Calculated properties

When the reaction Sn-O + NH3 → Sn-NH2 + H-O of one molecule with one Sn-O bond in amorphous ZnSnO3 (at one 2.06 Å bond picked as typical, with the attacked Sn bonded to 6 O, and the leaving O to 2 Zn and 2 Sn at angles of 91°, 98° and 104° to the bond, before the molecule comes) is calculated with r2SCAN+rVV10 (remark: a learned potential made the glass), the Bader charge of the attacked Sn is 2.54 e and the Bader charge of the leaving O is -1.29 e.